Computed values

With HSEsol, we obtain for trigonal NbSi5C4Ge2 (P3m1) a density of states within about 0.4 eV of the Fermi level of 0.236 states/eV per atom.
With SCAN+rVV10, we obtain for orthorhombic Pr2Co3CuB4 (C222) a density of states within about 0.4 eV of the Fermi level of 0.608 states/eV per atom, a spin polarisation near the Fermi level of 42.72 % and a largest spin moment on one atom of 1.960 μB.